Computed values

crystal & symmetry & case & theory & remark & result \\
\hline
Ca3SnPb2Se6 & C2/m & - & PET-MAD-S 1.6 (machine-learned potential) & - & isotropic shear modulus μ (Hill approximation) 29.61 GPa; Hill-averaged Young's modulus 74.43 GPa; highest Γ-point phonon frequency of the simulation cell 176.2 cm-1; mixing energy relative to CaPbSe$_2$ and CaSnSe$_2$ in the P4/mmm structure 1.400 meV per atom; Poisson's ratio (Hill) 0.257; aggregate compressional wave velocity V$_P$ 4.005 km/s \\
Cu$_2$HgO$_2$Se$_2$Sr$_2$ & I4/mmm, no. 139 & - & MACE-MPA-0 (machine-learned potential) & - & lowest zone-center optical phonon frequency (negative if imaginary) -38.74 cm-1 \\
NiAs-type CuSn & - & +2.4% biaxial strain in the (10-10) plane & PET-OMAD-S (machine-learned potential) & - & strain energy per atom 7.645 meV per atom; ⟨σ$_∥$⟩ (tension positive) 2.750 GPa \\
N$_4$TaY$_3$ & Cmmm, no. 65 & - & optB88-vdW & - & D(E) averaged from about 0.2 eV below to about 0.2 eV above E$_F$ 0.226 states/eV per atom \\
Ba$_3$Bi$_2$Ca$_2$O$_2$ & P$\bar{4}$m2, no. 115 & - & HSE12s & - & calculated bandgap 0.84 eV \\
HfPdZn$_2$ & F$\bar{4}$3m, no. 216 & - & GGA-PBEsol & - & bulk modulus B$_0$ 145 GPa \\
Cd3HgS2Se2 & R3m & +3% biaxial strain in the (10-10) plane & r²SCANh & - & calculated bandgap 0.94 eV \\
Zr2Pt2GeSn & R3m & - & GGA-PBEsol & - & elastic constant C$_{13}$ 101.1 GPa; elastic constant C$_{33}$ 256.4 GPa; elastic constant C$_{44}$ 60.70 GPa; Poisson's ratio (Hill) 0.310; aggregate compressional wave velocity V$_P$ 4.798 km/s; transverse acoustic velocity v$_T$ in polycrystalline form 2.515 km/s \\
Ga$_4$MgO$_{10}$Pb$_3$ & P1, no. 1 & - & r²SCAN & - & isotropic shear modulus μ (Hill approximation) 33.47 GPa; Hill-averaged Young's modulus 85.47 GPa; Poisson's ratio (Hill) 0.277; aggregate compressional wave velocity V$_P$ 3.990 km/s; transverse acoustic velocity v$_T$ in polycrystalline form 2.216 km/s \\
NaInSe2 & I-42d & - & GGA-PBEsol & - & mean electronic dielectric constant ε$_∞$ 5.453; static refractive index n(0) averaged over directions 2.335 \\
MnCoSi4 & P4/mmm & on the lattice of MnOsSi4 & HSE & - & calculated bandgap 0.00 eV \\
GaVZr & P4/nmm, no. 129 & - & revTPSS & - & D(E) averaged from about 0.2 eV below to about 0.2 eV above E$_F$ 0.923 states/eV per atom \\
IrPtW$_2$ & Cmmm, no. 65 & - & PET-OMat-S (machine-learned potential) & without LO-TO splitting & highest optical phonon frequency at Γ 190 cm-1 \\
rhombohedral MoS$_2$ & - & -2.4% biaxial strain in the (0001) plane, other dimensions held & HSE06+D3(BJ) & - & calculated bandgap 1.49 eV \\
VFe3Se4 & P-43m & - & PET-OMat-S (machine-learned potential) & - & V/N 21.6 Å^3/atom \\
CdHg$_4$S$_3$Te$_2$ & Cm, no. 8 & - & HSE & - & ΔE$_f$ -0.31 eV atom⁻¹ \\